1. [Co(HO2)(OH)(H2O)4] dissolved in water, octahedral, quartet, ligand bound by 1 O, protonated at O; ligand, in any protonation state: peroxide: B3LYP-D4/C-PCM with 12 explicit outer waters dav(Co–O_ligand) 2.035 Å, average Co–O(hydroxide) bond length 2.050 Å, average cobalt–water bond length 2.205 Å, no. of H-bonds donated to outer H₂O 8, number of hydrogen bonds accepted from outer-sphere water molecules 8